{"formula": "TmRuSi(001) slab", "sg": "P4/nmm", "xc": "PBE", "H adsorption energy (PBE) [eV]": -0.23}